{"compound": "Ti4Ta7C7F2", "space_group": "P3m1, no. 156", "method": "r²SCAN", "V/N [Å3/atom]": 12.2}